First-principles data

bare TiN(100) versus amorphous Al2O3 with 7.2 OH per nm², initial uptake of MoO2Br2 with no inhibitor, precursor at 10 Pa; transition-state theory on rev-vdW-DF2//r2SCAN+rVV10 (no better than guessing on published processes) (remark: this method missed its lab check on sticking probabilities; first steps on ideal surfaces, not a film's selectivity; one patch of a glass that a learned potential made; the slab has a lower form; this approach missed its lab check on selectivity; uptake on TiN(100) may be too high); log10 of the uptake rate on TiN(100) over that on Al$_2$O$_3$ at 250 °C: 0.0; log10 of the uptake rate on TiN(100) over that on Al$_2$O$_3$ at 400 °C: 0.1; log10 of the uptake rate on TiN(100) over that on Al$_2$O$_3$ at 550 °C: 0.5